First-principles data

Crystal  Symmetry  System  Theory  Work function [eV]
Zr₅GeSb₃  P6₃/mcm  (101̄0)-oriented surface, top layer Sb, then Zr  r²SCAN  4.13
calcium palladium silicide (Ca₃Pd₇Si₄)  C2/m  (0 0 1)-oriented surface, top layer Pd, then Ca  r²SCAN  3.18